B20 CoSi (space group P213), (001) surface, 4.4 Å film | DFT (PBE) | surface energy: 1.85 J/m²
(110)-oriented Ta<sub>2</sub>NbRu<sub>3</sub> surface (space group No. 123), 8.7 Å thick | PW91 (remark: doubtful: it includes the strain energy of another functional's geometry) | surface energy: 2.34 J/m²
(0001)-oriented C40 tantalum disilicide surface, 10.9 Å thick | MS2 (remark: doubtful: it includes the strain energy of another functional's geometry) | surface energy: 2.63 J/m²
Hf2TiC3 (space group I4/mmm), (110) surface, 9.1 Å film | DFT (PBEsol) | surface energy: 1.87 J/m²
(001)-oriented fcc nickel surface, 8.7 Å thick | DFT (PBEsol) | surface energy: 2.67 J/m² [lab value: Ni (Fm-3m): mean surface energy = 2.28 J/m²]
(100)-oriented MgTaNbO<sub>6</sub> surface (space group No. 113), 9.5 Å thick | PET-OMat-S (machine-learned potential) | surface energy: 0.87 J/m²
(10-10)-oriented IrPt surface (space group No. 166), 5.5 Å thick | DFT-LDA | surface energy: 2.67 J/m²
(11-20)-oriented GaAlN<sub>2</sub> surface (space group No. 156), 6.3 Å thick | PBE+D4 (remark: doubtful: it includes the strain energy of another functional's geometry) | surface energy: 2.40 J/m²
(010)-oriented Ga<sub>4</sub>AlAs<sub>4</sub>Sb surface (space group No. 8), 6.1 Å thick | PET-OMAD-S (machine-learned potential) | surface energy: 0.64 J/m²
wurtzite ZnO (space group P63mc), (10-10) surface, 5.6 Å film | LDA+U (remark: doubtful: it includes the strain energy of another functional's geometry) | surface energy: 1.07 J/m²
(010)-oriented WSiGe surface (space group No. 59), 4.0 Å thick | r2SCAN meta-GGA (remark: doubtful: it includes the strain energy of another functional's geometry) | surface energy: 2.00 J/m²
Ti2NbN3 (space group I4/mmm), (001) surface, 12.8 Å film | DFT (PBEsol) | surface energy: 1.63 J/m²